Calculated properties

Within LAK on r²SCAN geometries, an O atom (bonded to 3 Ga; 2.66 Å from the defect) at an O vacancy holding one H (charge +1; as H on metal; the missing O was bonded to 3 Ga; nearest metals Ga at 1.8 Å, Ga at 2.0 Å, Ga at 2.9 Å, Ga at 3.0 Å and Ga at 3.4 Å) in amorphous Ga2O3 (remark: such values missed their lab check; a learned potential made the glass) is found to have a quadrupole coupling C_Q of ¹⁷O of 6.31 MHz.
Within CCSD(T)//ωB97X-D3(BJ), the gas-phase dissociative ionization e⁻ + BMeF2 → BF2 + CH3⁺ + 2 e⁻ (remark: not checked against measurements) is found to have a thermochemical threshold energy at 0 K of 14.47 eV.
Within rev-vdW-DF2, scandium adatom on a free-standing trigonal-prismatic (2H) WSe₂ monolayer (remark: the same atoms are lower as another defect; not checked against measurements) is found to have a binding energy of the free neutral atom to the sheet (positive if bound) of 1.53 eV.
N_O-V_O in InGaZnO₄ [P2/m, No. 10] (Ga and Zn ordered in rows, charge 0, spin 1/2, on the O site with 2 Ga and 2 Zn at a mean 1.99 Å and the O site with 2 Ga and 2 Zn at a mean 2.03 Å, about C1 symmetry, nucleus: Zn with 4 O at 1.96 to 2.17 Å, 3.32 Å from the atom with the most spin) was studied in r²SCAN on HSE06 geometries (remark: this charge is never the stable one; the isotropic part lacks core polarization), where its isotropic ⁶⁷Zn hyperfine coupling a equals 89.2 MHz and its axial ⁶⁷Zn hyperfine coupling b (A∥ = a + 2b) equals 4.36 MHz.
Within r²SCAN+rVV10 with PBEsol's Born charges and ε∞, perovskite BaTiO3 ((001) film at +2% biaxial strain, space group Amm2, pseudocubic axes a ≤ b, single domain at 0 K and fixed strain) (remark: this method missed its lab check; the cell is polar, so this may be a frozen ferroelectric's response) is found to have a lowest principal static permittivity of 20.2, a middle principal static permittivity of 33.9 and a highest principal static permittivity of 137.
the gas-phase dissociative electron attachment e⁻ + ZnMe(tBu) → Zn(tBu)⁻ + CH3 was studied in ωB97M-V//ωB97X-D3(BJ) (remark: not checked against measurements), where its thermochemical threshold energy at 0 K equals 2.11 eV.
substitutional W on the Pd site in amorphous Pd₇₈Cu₆Si₁₆ (site-averaged) was studied in r2SCAN (remark: not checked against measurements; a learned potential made the glass), where its substitution energy (against bulk W and bulk Pd) equals 1.49 eV.
Within r²SCAN+rVV10, the band of the in-plane vibration of H bonded to three Mo (mixed with the up-and-down vibration of H bonded to three Mo; the higher in wavenumber of 2 such; one mode per cell) at the reacting site before the step F* + H* → HF (earlier: HF dissociates at a bond to H) on bare Mo(110) (1.1 nm² cell) (remark: such values missed their lab check in r2SCAN+rVV10) is found to have a harmonic wavenumber of 857 cm-1 and a harmonic wavenumber with D in place of H of 607 cm-1.
Mg on Sr's site in cubic SrTiO3 [Pm-3m] (with the pure elements as reservoirs) was studied in HSE06 (remark: not checked against measurements), where its formation energy with Fermi level in mid gap equals 2.32 eV, its most stable charge with Fermi level in mid gap equals 0.00 e, its formation energy with Fermi level at valence band top (charge +2) equals 0.71 eV and its formation energy with Fermi level at valence band top (charge 0) equals 2.32 eV.
a 3-layer MoS₂ slab with the stacking sequence AbA BcB AbA (sites labeled bottom to top, uppercase for anions and lowercase for cations) was studied in r²SCAN+rVV10 (remark: not checked against measurements), where its interlayer binding energy (per interface) equals 21.90 meV/Å².
Within r2SCAN, a free-standing (111) slab, 0.67 nm thick, of Ir [Fm3̄m, No. 225] (3 atomic planes, ordered array of 7.8 Cl adatoms per nm² on the upper surface) (remark: this method missed its lab check on elements' work functions) is found to have a work function (mean of the top and bottom faces) of 5.55 eV.
Within DD-RSH-CAM, the Pd_La defect in A-La₂O₃ is found to have a distance from the Pd atom to its nearest neighbour, O (charge +3) of 1.89 Å, a displacement of the Pd atom from the lattice site (charge +3) of 1.03 Å, a distance from the Pd atom to its nearest neighbour, O (charge +2) of 1.96 Å, a displacement of the Pd atom from the lattice site (charge +2) of 0.83 Å, a distance from the Pd atom to its nearest neighbour, O (charge -1) of 2.00 Å and a displacement of the Pd atom from the lattice site (charge -1) of 1.15 Å.
the gas-phase ion-pair formation e⁻ + Zr(MeCp)2Me(OMe) → Zr(MeCp)Me(OMe)⁺ + MeCp⁻ + e⁻ was studied in PBE0-D3(BJ)//ωB97X-D3(BJ) (remark: not checked against measurements), where its thermochemical threshold energy at 0 K equals 7.95 eV.
Within PBEsol, the H adatom on the (111) surface of Pt [Fm3̄m, No. 225] (unreconstructed stepped (332) surface, 12.8 Å wide terraces, close-packed B steps with triangular microfacets, H adsorbed in fcc hollows at the terrace center every 8.3 Å parallel to the step, each bound to 3 terrace Pt) (remark: not checked against measurements) is found to have an energy relative to its best terrace site of 0.00 eV.
the gas-phase dissociation InMe(hfac)⁻ → InMe + hfac⁻ (hfac: hexafluoroacetylacetonato) was studied in ωB97M-V//ωB97X-D3(BJ) (remark: not checked against measurements), where its dissociation energy at 0 K equals 1.04 eV.
The reaction [C5H7O2]* + WF6 → F* + [C5H7O2]WF5 at a full inhibitor layer of acetylacetone (enol) (bound by Hacac + NH2* → C5H7O2* + NH3; 3.4 per nm²), less one molecule per cell, on amorphous Si₃N₄ film surface with NH₂ and NH site densities of 4.3 and 4.3 nm⁻², respectively (surface cell area 1.16 nm², p = 10 Pa) was studied in transition-state theory on optB88-vdW//r²SCAN+rVV10 (remark: not checked against measurements; from a constrained structure, not a true saddle; its edge-sharing tetrahedra may be unusually reactive; one patch of a glass that a learned potential made; the slab has a lower form; with estimated vibrations), where its log10 of the net rate per site in s⁻¹, ignoring competing reactions (250 °C) equals -19.1, its log10 of the net rate per site in s⁻¹, ignoring competing reactions (400 °C) equals -14.6 and its log10 of the net rate per site in s⁻¹, ignoring competing reactions (550 °C) equals -11.8.